Within r2SCAN, SrYCuS$_3$ (space group Cmcm) is found to have a low-frequency dielectric constant of 14.3.
Within PBEsol, ordered Ga$_{0.2}$Al$_{0.8}$P (space group I$\bar{4}$m2) is found to have a reciprocal of the direction-averaged inverse hole effective mass of 0.318 m_e, a shear modulus (VRH average) of 47.01 GPa, a Young's modulus E in the Hill approximation of 119.4 GPa, a single-crystal elastic constant C11 of 158.7 GPa and a single-crystal elastic constant C12 of 36.13 GPa.